half-monolayer (2×1) phase of O in triply coordinated sites on Mo(110), S atom (bonded to 2 C, and to Mo of the surface) of intact adsorbed thiophene, surface coverage 0.89 nm⁻²; PBEsol ΔSCF on r2SCAN+rVV10 geometries (remark: its lab check passed, but had no case like this); S 2p3/2 BE (vs. EF, one-point calibration to experiment) 163.96 eV